Computed values

Within r²SCAN, BaO6Sc2Sn (space group P4/mmm) is found to have a cell volume per atom of 13.7 Å^3/atom.
Within MACE-MPA-0 (machine-learned potential), Ir2Mo (space group P6/mmm) is found to have a formation enthalpy of -0.08 eV per atom.
C2H5Cl (space group P2_1/c) (at 2 GPa) was studied in HSE06+D3(BJ), where its theoretical smallest valence-to-conduction band gap at the same k-point equals 7.265 eV.
Within HSE12, CdClSbTe2 (space group C2/m) is found to have a K0 of 21 GPa.